{"compound": "double perovskite Ba₂CdO₆W", "space_group": "Fm3̄m", "method": "DFT-PBEsol", "volume [Å³/atom]": 14.4}